| formula | case | method | remark | zero-field out-of-plane polarisation of the structure at the centre of the film [μC cm⁻²] | displacement field D in the middle of the film [μC cm⁻²] |
|---|---|---|---|---|---|
| a shorted capacitor of tetragonal (P4mm) KNbO3 (001) between Pt(001) electrodes | 16 cation planes thick, ending in NbO2 below and KO above, fcc Pt strained to fit the film, abrupt single-domain model, polarized toward the top interface | r2SCAN+rVV10 | not checked against measurements; a band edge is near the Fermi level in r2SCAN+rVV10, so carriers may spill into the film | 37.5 | 37.5 |